DFT results

crystal, case, functional, remark, C_Q(⁷¹Ga) [MHz], EFG asymmetry parameter η
InGaZnO₄ in a low-density amorphous state at 5.24 g/cm³, "Ga atom (bonded to 4 O; 3.87 Å from the defect) at an O vacancy holding two H (charge 0; as two H on metals; the missing O was bonded to 2 In and 2 Zn; nearest metals In at 1.9 Å, In at 2.2 Å, Zn at 2.3 Å, Zn at 2.3 Å and Ga at 3.4 Å)", r²SCAN, such values missed their lab check; a learned potential made the glass, 18.3, 0.69